{"formula": "ZnGa2STe2Se", "sg": "P1, no. 1", "case": "under biaxial strain of +1.6% in the (100) plane", "xc": "r2SCAN+rVV10", "calculated smallest direct gap [eV]": 1.303}